Simulation summary

According to r2SCAN+rVV10 shifted to the HSE06 gap, KBa4Bi3O in I4/mcm has a n(0) of 2.83, a clamped-ion dielectric permittivity ε(∞) of 8.02, a 589 nm refractive index of 3.79, a birefringence in the long-wavelength limit of 0.093, a birefringence at 589 nm of 0.734 and a direct absorption onset at α = 1 μm⁻¹ of 1.57 eV.

According to r2SCAN, In7Bi in Fm-3m has a C_abs/V of a small sphere in water (400–700 nm) of 5.2 μm²/μm³ and a C_abs/V of a small sphere in water (700–1350 nm) of 1.4 μm²/μm³.